First-principles data

crystal & symmetry & functional & result \\
\hline
Rb2TiP2 & Ibam & r2SCAN+rVV10 & mean Bader basin volume (Rb) 30.3 Å³; mean Bader basin volume (Ti) 11.2 Å³; mean Bader basin volume (P) 42.2 Å³ \\
TlAuPuTe₃ & Cmcm & r2SCAN+rVV10 & mean Bader basin volume (Tl) 29.8 Å³; mean Bader basin volume (Au) 25.0 Å³; mean Bader basin volume (Pu) 21.3 Å³; mean Bader basin volume (Te) 36.0 Å³ \\
RbTlSnS₃ & Cmcm & r2SCAN+rVV10 & mean Bader basin volume (Rb) 27.3 Å³; mean Bader basin volume (Tl) 28.3 Å³; mean Bader basin volume (Sn) 18.6 Å³; mean Bader basin volume (S) 32.4 Å³ \\
Cs₂GeI₂Br₄ & I4/mmm & r2SCAN+rVV10 & mean Bader basin volume (Cs) 37.5 Å³; mean Bader basin volume (Ge) 12.4 Å³; mean Bader basin volume (I) 45.1 Å³; mean Bader basin volume (Br) 36.8 Å³ \\